[r2SCAN] tetragonal Ga₃Rh₂Ru₂Ti₂ in I4/mmm, #139: shear modulus G = 54 GPa, tensile modulus = 150 GPa
[r2SCAN+rVV10] orthorhombic NH₄GeCl₃ in Pna2₁, #33: atomic volume = 16.5 Å³/atom